Calculated properties

Within r²SCAN on r²SCAN+rVV10 geometries, a C atom (bonded to H, 2 C and Hf; one of 5 alike) of intact adsorbed HfCp(NMe2)3 on surface of dried amorphous SiO2, with exposed Si atoms under strain and 1.4 free OH per square nanometre (areal coverage of 0.69 per square nanometer) (remark: one small patch, and a learned potential made the glass; the surface is metastable, as it has a lower form; partly dissociated, with a bond stretched by over 18%) is found to have an initial-state Bader charge of C (no core hole) of -0.19 e, a Bader charge on core-ionised C, counting the hole's positive charge of -1.27 e, a number of electrons gained by the adsorbate on core-hole formation from Bader analysis, which overestimates the charge transfer of 0.13 and a range (max − min) of C 1s shifts over like atoms in the initial-state approximation of 0.10 eV.